Simulation summary

one adsorbed Ge atom on an Pt(111) substrate
functional: RPBE
remark: the same calculation in r2SCAN+rVV10 missed its lab check on barriers
lowest-barrier direction's hop activation energy: 0.231 eV

amorphous In-Ga-Zn oxide (In:Ga:Zn = 1:3:6), In atom (bonded to 5 O; 3.14 Å from the defect) at an O vacancy holding two H (charge +2; as one H on metal and a hydroxyl; the missing O was bonded to 3 In and 1 Zn; nearest metals In at 2.2 Å, In at 2.4 Å, Zn at 2.5 Å, In at 3.1 Å and In at 3.2 Å)
functional: LAK on r2SCAN geometries
remark: such values missed their lab check, which had only other elements; a learned potential made the glass
QCC C_Q for In-115: -187 MHz